Simulation summary

r²SCAN predicts that a Zn atom (bonded to 4 O; to 5 O without the defect; 2.54 Å from the defect) at interstitial H (charge +1; as a hydroxyl; nearest metals Zn at 2.3 Å, Ga at 2.4 Å, Zn at 2.5 Å, Ga at 2.6 Å and Zn at 3.1 Å) in amorphous phase of In-Ga-Zn-O with 1:1:4 cation stoichiometry (remark: such values missed their lab check; a learned potential made the glass; includes a lasting rearrangement of the glass) has a ⁶⁷Zn C_Q of 19.0 MHz and an asymmetry parameter of the nuclear quadrupole interaction of 0.73. HSE06 gives Mg on C's site next to O on C's site in C [Fd-3m] (charge +2, spin 1, about C3v symmetry, nucleus: C with 4 C at 1.53 to 1.55 Å, 2.33 Å from the atom with the most spin, mean of 6 alike) an A(¹³C) principal value (smallest in magnitude) of 8.31 MHz, a middle principal component of the carbon-13 HFC tensor (ordered by magnitude) of 8.45 MHz, a largest-magnitude principal value of the ¹³C hyperfine tensor of 16.1 MHz and a core-polarization correction to the ¹³C Fermi-contact hyperfine coupling of -2.48 MHz. r2SCAN on HSE06 geometries predicts that the N(O)–Al(Hf) complex in ordered Hf0.5Zr0.5O2 [Pc] (polar orthorhombic phase, Hf and Zr in alternate (001) planes, charge +1, spin 1/2, on the O site with 2 Hf and 1 Zr at a mean 2.11 Å, about C1 symmetry, nucleus: Hf with 7 O at 2.08 to 2.29 Å, 3.13 Å from the atom with the most spin) has a spin density integrated over the atom's Voronoi cell of 0.008 electrons. r²SCAN gives Vac(Y)-mediated In(Y) diffusion in cubic yttrium sesquioxide [Ia-3] (path: the lowest for long-range travel, charge -3) (remark: a rival form or path lies close; not checked against measurements) a migration volume (positive if pressure raises the barrier) of -0.3 Å^3, a minimum ∂E_m/∂ε_biax over orientations, (001) plane, tensile strain positive of -117 meV/%, a highest slope of migration energy vs. tensile biaxial strain in the (001) plane among hop orientations of 134 meV/%, a lowest (signed) strain coefficient of the migration energy among orientations, under uniaxial tension along [110] of -121 meV/% and a (∂E_m/∂ε)_max over orientations, uniaxial stress along [110], tension positive of 86 meV/%. binary-encounter-Bethe (BEB) theory on Hartree-Fock orbitals with an ωB97M-V threshold predicts that gaseous BMe2(hfac) (name: (hexafluoroacetylacetonato)dimethylborane) (remark: not checked against measurements) has an electron energy at the ionization cross section maximum of 100 eV. rev-vdW-DF2 gives the band of the symmetric C-H stretch of CH3 bonded to Si (5 modes per cell) at the reacting site after the step O-H* + SiMe3(NMe2) → O-SiMe3* + HNMe2 on α-cristobalite SiO2(101) with 2.4 trimethylsilyl-capped oxygen atoms and 2.4 OH groups per nm² (1.6 nm² supercell) (remark: such values missed their lab check in r2SCAN+rVV10; one of several forms of this termination; the product may have lower forms) an intensity-weighted harmonic frequency ΣI_iω_i/ΣI_i of 2939 1/cm. r2SCAN+rVV10 on r2SCAN geometries gives the recoil ejection of OH from the surface of (-111)-oriented hydroxylated monoclinic HfO2 with 2.3 terminal OH per nm² and 2.3 bridging OH per nm² (OH launched as a whole along the outward normal, its O having 2 bonds to surface Hf and lying 1.22 Å below the outermost atom, 1.31 nm² surface cell, T = 0 K) (remark: not checked against measurements) a ΔE for removal of neutral OH to infinity (all atoms frozen) of 6.90 eV. r²SCAN gives niobium monophosphide [I41md] (NbAs prototype, fully relaxed shear in the (001)[110] slip system) a length of the most stretched Nb–P bond at 0% shear strain of 2.540 Å, a length of the most stretched Nb–P bond at 1.4% shear strain of 2.548 Å, a length of the most stretched Nb–P bond at 3.5% shear strain of 2.563 Å, a length of the most stretched Nb–P bond at 7% shear strain of 2.590 Å, a length of the most stretched Nb–P bond at 10.5% shear strain of 2.620 Å and a length of the most stretched Nb–P bond at 14% shear strain of 2.655 Å. binary-encounter-Bethe (BEB) theory on G0W0 levels//ωB97X-D3(BJ) gives gaseous SiH2Cl2 (name: dichlorosilane (DCS)) (remark: not checked against measurements) an electron energy at the ionization cross section maximum of 67 eV. TASK gives a Si dangling bond (backed by two Si and one Ge, a centre of the Pb family) with added S near the interface of SiO2 on pseudomorphic Si0.75Ge0.25(001) with the in-plane lattice constant of Si (at a depth of 0.9 Å in the Si0.75Ge0.25 from interface 1) (remark: one site in one model; one charge is only metastable; a lower structure may be missing; the same calculation in HSE06 missed its lab check) a Fermi level position above the Si0.75Ge0.25 VBM where the stable charge state changes between 0 and -1 of -0.11 eV. a mean-field microkinetic model on rev-vdW-DF2 (worse than guessing on published processes) predicts that thermal ALD of MoSi2 on Si-terminated hexagonal MoSi2(10-11) from MoCl4, then SiH2I2 (doses: 10 Pa for 2 s then 100 Pa for 10 s, with 5 s purges) (remark: this model missed its lab check; some by-products' volatility is assumed; saturation is unsure, as dense layers rebuild the surface; no growth of MoSi2; that may be false, as this functional puts deposition too far uphill; not yet steady) has a net growth per cycle (GPC) of Mo at 100 °C of 0.00 atoms/nm² and a net growth per cycle (GPC) of Si at 100 °C of 0.014 atoms/nm². harmonic transition-state theory on rev-vdW-DF2 gives the reaction CH3CH(CH3)OH* → CH3CH(CH3)O* + H* on Si/Ti-terminated C54-TiSi2(131) (axes a < b < c) (remark: this method missed its lab check on barriers) a log10 of the forward rate constant in s⁻¹ at 200 °C of 9.4, a log10 of the forward rate constant in s⁻¹ at 300 °C of 10.0, a log10 of the forward rate constant in s⁻¹ at 400 °C of 10.5, a 300 °C reverse rate constant per site at unit coverages, log10(k/s⁻¹) of 2.9 and a log10 of the reaction probability per incident gas molecule at 300 °C of 0.0. HSE06 on r2SCAN geometries gives an O atom (bonded to 3 In and 1 Ga; 2.73 Å from the defect) at two interstitial H from a split H2 (charge 0; as one H on metal and a hydroxyl; the metals nearest to either H are In at 1.9 Å, In at 2.4 Å, Ga at 2.4 Å, In at 2.5 Å and In at 2.9 Å) in amorphous In-Ga oxide (In:Ga = 3:1) (remark: such values missed their lab check; a learned potential made the glass) a ¹⁷O quadrupole coupling constant (C_Q) of -2.45 MHz. PBEsol predicts that the band of the antisymmetric Si-C stretch of CH3 bonded to Si (mixed with the rock of CH3 bonded to Si; 2 modes per cell) at the reacting site after the step SiHMe3 → SiMe3* + H* on pristine Ir(111) (1.0 nm² supercell) (remark: not checked against measurements; the product may have lower forms) has an IR band intensity per simulation cell (electric field along the surface normal) of 0.0 km/mol. r²SCAN predicts that the point defect Sc(Hf) in zircon-type hafnium(IV) silicate (total spin moment of 1 μB in the 0 charge state and 0 μB in the -1 charge state) (remark: the same atoms are lower as another defect; depends on the cell's size) has a ΔQ (0/-1) of 0.42 amu^½ Å and a peak atomic displacement for the 0/-1 charge-state pair of 0.01 Å. r2SCAN on HSE06 geometries predicts that the N(O)–F(O) complex in rutile germanium(IV) oxide (charge +1, spin 1/2, about C2v symmetry, nucleus: Ge with 4 O at 1.81 to 1.89 Å, 1 N at 1.89 Å and 1 F at 2.07 Å, 1.89 Å from the atom with the most spin, mean of 2 alike) (remark: the isotropic part lacks core polarization) has a ⁷³Ge Fermi contact hyperfine interaction of 21.8 MHz and a b(⁷³Ge) (hyperfine tensor with A∥ = a + 2b) of 0.54 MHz.